Computed values

LaAuAl3 [I4mm] / BLYP / cell volume per atom: 22.4 Å3/atom
Y2NBi [P4/nmm], biaxially strained by -2% in the (110) plane / AM05 / density of states within about 0.2 eV of the Fermi energy: 0.128 states/eV per atom / strain energy E_s: 11.30 meV/atom / mean biaxial stress (tension positive): -4.105 GPa